r2SCAN run on VMo3N4 in P-6m2, +1.2% shear strain between [0001] and [1-100] finished: density of states N(E) averaged over approximately EF ± 0.2 eV = 0.348 states/eV per atom, total energy per atom referenced to zero strain = 1.049 meV atom⁻¹, stress in shear = 2.938 GPa